{"formula": "HfZrAl2", "sg": "P4/mmm", "xc": "DFT (r2SCAN)", "bulk modulus K [GPa]": 113}